Formula, Symmetry, Functional, Average distance from the Mn site to its 11 nearest neighbors [Å]
Zr8Ir5RhMn2, Cm, GGA-PBEsol, 2.853